DFT results

Compound; Case; Theory; Remark; Mean Bader charge per cation in cation plane 1 [e]; Mean Bader charge per cation in cation plane 2 [e]; Mean Bader charge per cation in cation plane 3 [e]; Mean Bader charge per cation in cation plane 4 [e]
RuAl(110)/FE-Hf₀.₅Zr₀.₅O₂(001) (Pca2_1)/RuAl(110) junction at zero bias (short circuit); 4 cation planes thick, ordered alloy, CsCl-type RuAl strained to fit the film, abrupt single-domain model, polarization counted from cubic fluorite, planes counted from the interface that the polarization points away from; r2SCAN+rVV10; not checked against measurements; 2.50; 2.67; 2.66; 2.34